Computed values

With r²SCAN+SOC, we obtain for TiNb5 (Cmmm, No. 65) (at a pressure of 7.5 GPa) a mean density of states in a window of roughly ±0.2 eV centred on E_F of 1.415 states/eV per atom.
Calculations on Zr3TaC2N2 (R-3m, No. 166) ((0001)-plane biaxial strain: +3%) with DFT-LDA yield a mean density of states in a window of roughly ±0.2 eV centred on E_F of 0.318 states/eV per atom.
With DFT (r2SCAN), we obtain for YLiAu4 (R3m) (on the lattice of YPdAu4) a mean density of states in a window of roughly ±0.2 eV centred on E_F of 0.416 states/eV per atom, an orientationally averaged unscreened plasma frequency of 2.933 eV, an intraband plasma frequency ω_p (E ∥ ab) of 3.202 eV, a c-axis unscreened plasma energy of 2.304 eV, a direction-averaged ρλ of 25.83 10⁻¹⁶ Ω m² and a resistivity–mean free path product in the basal plane of 21.40 10⁻¹⁶ Ω m².
With WC, we obtain for C49 titanium disilicide (uniaxial [001] strain of +3%) a mean density of states in a window of roughly ±0.2 eV centred on E_F of 0.277 states/eV per atom.
With rVV10, we obtain for As5P3 (P3m1, No. 156) ([11-20] axis strained by +3%, remaining dimensions unchanged) a mean density of states in a window of roughly ±0.2 eV centred on E_F of 0.147 states/eV per atom, a strain energy of 7.267 meV per atom and a uniaxial stress (tension positive) of 2.993 GPa.
With WC, we obtain for Ni2In3 (P-3m1, No. 164) a mean density of states in a window of roughly ±0.2 eV centred on E_F of 0.339 states/eV per atom.
With HSEsol, we obtain for Ta2MoLi (P4/mmm) a mean density of states in a window of roughly ±0.2 eV centred on E_F of 0.610 states/eV per atom and a mean Fermi velocity ⟨v_F⟩ of 4.865 10⁵ m/s.
Calculations on Pt2PdGe (Fmmm) (on the lattice of Pt2NiGe) with hybrid DFT (HSE06) (remark: doubtful: the average over energy may be far from the value at the Fermi level itself, and can even change the other way) yield a mean density of states in a window of roughly ±0.2 eV centred on E_F of 0.158 states/eV per atom.
Calculations on TaZnRhAl (F-43m, No. 216) with hybrid DFT (HSE06) yield a mean density of states in a window of roughly ±0.2 eV centred on E_F of 0.413 states/eV per atom and a mean Fermi velocity ⟨v_F⟩ of 4.853 10⁵ m/s.
Calculations on CrNi5 (Cmmm, No. 65) (keeping the WNi5 lattice) with DFT-LDA yield a mean density of states in a window of roughly ±0.2 eV centred on E_F of 1.658 states/eV per atom, a near-E_F spin polarization of 30.11 % and a highest spin moment of any atom of 1.406 μB.
With SCAN, we obtain for CaY3 (P-6m2, No. 187) a mean density of states in a window of roughly ±0.2 eV centred on E_F of 1.726 states/eV per atom and a mean Fermi velocity ⟨v_F⟩ of 1.353 10⁵ m/s.
With SG4, we obtain for WAl (P-6m2, No. 187) (keeping the TiAl lattice) a mean density of states in a window of roughly ±0.2 eV centred on E_F of 0.631 states/eV per atom and a mean Fermi velocity ⟨v_F⟩ of 6.116 10⁵ m/s.